| Compound | Space group | Case | Functional | Calculated E<sub>gap</sub> [eV] | expt. |
|---|---|---|---|---|---|
| orthorhombic O<sub>3</sub>SrTi | Amm2 | +3% uniaxial strain along [001] | r2SCAN | 2.38 | O3SrTi (perovskite): band gap = 3.2 eV (n-type anode, band-gap light photon energy) |